First-principles data

* PdCoZr4P2 in Pm, monoclinic: GGA-PBEsol lattice constant a 5.260 Å, b-axis lattice constant 3.676 Å, lattice parameter c 7.467 Å, theoretical density 7.266 g/cm3, nearest-neighbor distance averaged over all atoms 2.528 Å, β (conventional cell) 110.4 deg